{"formula": "LiNbO3-type MgTiO3", "sg": "R3c", "xc": "a fit to the RPA's screening (on r2SCAN's bands)", "screening parameter [Å⁻¹]": 1.43}
{"formula": "Cu2CdSnTe3S", "sg": "Cm", "xc": "a fit to the RPA's screening (on r2SCAN's bands)", "screening parameter [Å⁻¹]": 1.17}
{"formula": "LiAgGa2Te4", "sg": "I-4", "xc": "a fit to the RPA's screening (on r2SCAN's bands)", "screening parameter [Å⁻¹]": 1.13}
{"formula": "Y2Si2O7", "sg": "P21/m", "xc": "a fit to the RPA's screening (on r2SCAN's bands)", "screening parameter [Å⁻¹]": 1.41}
{"formula": "Y2Hf2O5Se2", "sg": "I4/mmm", "xc": "a fit to the RPA's screening (on r2SCAN's bands)", "screening parameter [Å⁻¹]": 1.32}
{"formula": "Ca4Al2Si2O11", "sg": "R-3c", "xc": "a fit to the RPA's screening (on r2SCAN's bands)", "screening parameter [Å⁻¹]": 1.47}
{"formula": "defect chalcopyrite HgGa2S4", "sg": "I-4", "xc": "a fit to the RPA's screening (on r2SCAN's bands)", "screening parameter [Å⁻¹]": 1.24}
{"formula": "Ga2SiO5", "sg": "P-1", "xc": "a fit to the RPA's screening (on r2SCAN's bands)", "screening parameter [Å⁻¹]": 1.47}
{"formula": "LaWN3", "sg": "R3c", "xc": "a fit to the RPA's screening (on r2SCAN's bands)", "screening parameter [Å⁻¹]": 1.46}
{"formula": "NaAlF4", "sg": "Cmcm", "xc": "a fit to the RPA's screening (on r2SCAN's bands)", "screening parameter [Å⁻¹]": 1.49}
{"formula": "Mg2HgZnSe4", "sg": "I-42m", "xc": "a fit to the RPA's screening (on r2SCAN's bands)", "screening parameter [Å⁻¹]": 1.16}
{"formula": "AlAs", "xc": "a fit to the RPA's screening (on r2SCAN's bands)", "screening parameter [Å⁻¹]": 1.17}